DFT results

With DFT-PBEsol, we obtain for SrYZn (I4/mmm, #139) (remark: doubtful) a bulk resistivity at room temperature of 234 micro-ohm cm. With DFT-r2SCAN, we obtain for KRbO (P4/nmm, #129) a V/N of 24 Å³/atom. With DFT-HSE06, we obtain for RbYRuH6 (F-43m, #216) (remark: doubtful: the cell is unstable against strain in DFT) a single-crystal elastic constant C11 of 110.6 GPa, a single-crystal elastic constant C12 of 32.97 GPa and a single-crystal elastic constant C44 of -41.02 GPa. Calculations on Mg4ZnS5 (R3m) with DFT-HSE06 yield a theoretical band-gap energy of 3.9 eV. Calculations on ordered SiS0.5Te1.5 (Cm, #8) with evGW0@r²SCAN yield a theoretical band-gap energy of 2.0 eV. With WC, we obtain for WAg2Cu (P4/mmm, #123) (remark: doubtful: it includes the strain energy of another functional's geometry) a heat of formation of 0.4 eV atom⁻¹. Calculations on Ta3WCo2 (Fmm2, #42) with DFT-HSE06 yield a V/N of 15 Å³/atom. Calculations on BCl3 (P6_3/m, #176) (at 1 GPa) with DD-r²SCANH yield a theoretical band-gap energy of 8.3 eV.